DFT results

## w-BN, substitutional Be impurity at the B site
r2SCAN with HSE06 band edges results
remark: further charges may be stable
trap level E_t − E_v (0/1-): 0.35 eV
trap depth E_c − E_t (0/1-): 6.18 eV
experiment: BN (cubic, F-43m): defect level above the valence band = 0.23 eV (for Be, acceptor, activation energy); BN (zinc blende, F-43m): defect level above the valence band = 0.3 eV (for Be, acceptor, activation energy, electrical measurements)

## Ca6SnO8 (Fm-3m), H interstitial
r2SCAN with HSE06 band edges results
trap level E_t − E_v (1+/1-): 3.94 eV
trap depth E_c − E_t (1+/1-): 0.97 eV